Calculated properties

Q: What does r2SCAN+U give for triclinic Fe$_3$Si$_4$O$_{12}$ (P$\bar{1}$)?
A: The bulk modulus K is 64 GPa.

Task: estimate the r2SCAN+U result for orthorhombic Li$_5$Mn$_7$O$_{16}$ (Pnnm).
Answer: bulk modulus K 124 GPa

Task: estimate the r2SCAN+U result for monoclinic NiMnSc$_2$O$_6$ (P2$_1$/c).
Answer: bulk modulus K 201 GPa

Q: What does r2SCAN meta-GGA give for tetragonal NaGaH$_4$ (I4$_1$/a)?
A: The bulk modulus K is 19 GPa.

Q: What does r2SCAN+rVV10 give for tetragonal CsAuBr3 perovskite (I4/mmm)?
A: The bulk modulus K is 19 GPa.

Task: estimate the r2SCAN meta-GGA result for CrMnAlC (Pmma).
Answer: bulk modulus K 147 GPa

Task: estimate the r2SCAN meta-GGA result for MnPd2Au2 (C2/m).
Answer: bulk modulus K 154 GPa

Q: What does r2SCAN meta-GGA give for PtGaSi (P4/nmm)?
A: The bulk modulus K is 143 GPa.

Q: What does r2SCAN meta-GGA give for cubic Fe$_{11}$Co$_5$ (Pm$\bar{3}$m)?
A: The bulk modulus K is 200 GPa.

Task: estimate the r2SCAN+U result for KTi2F7 (P2/m).
Answer: bulk modulus K 85 GPa

Task: estimate the r2SCAN meta-GGA result for layered LiTiO2 (R-3m).
Answer: bulk modulus K 131 GPa

Q: What does r2SCAN meta-GGA give for tetragonal NbO(PO$_4$)?
A: The bulk modulus K is 61 GPa.

Q: What does r2SCAN meta-GGA give for hexagonal Ni$_2$Mo$_3$N$_6$ (P6$_3$/mcm)?
A: The bulk modulus K is 234 GPa.

Q: What does DFT (PBEsol) give for tetragonal LiMnC (P4/nmm)?
A: The bulk modulus K is 129 GPa.

Q: What does r2SCAN meta-GGA give for hexagonal Mg$_2$Ti$_3$O$_8$ (P6$_3$mc)?
A: The bulk modulus K is 153 GPa.

Task: estimate the r2SCAN meta-GGA result for triclinic NaLi$_4$Sc$_6$Cr$_3$O$_6$(CO$_3$)$_{10}$ (P1).
Answer: bulk modulus K 70 GPa